Calculated properties

Calculations on hcp scandium in P63/mmc, No. 194 with PBEsol yield an a-axis lattice constant of 3.275 angstrom, a cell length c of 5.078 angstrom, a mass per unit volume of 3.165 g/cm^3, a mean NN distance of 3.166 angstrom and a closest atom–atom distance of 3.166 angstrom. As measured, it has a = 3.31, c = 5.28 Å (hexagonal) and a density of 2.989 g/cm³ (hexagonal close packed, 298 K).

Calculations on InAlGa2P4 (010) in Cm, No. 8 (film 5.9 angstroms in thickness) with HSE06@PBE yield an E_vac − E_CBM of 4.24 eV.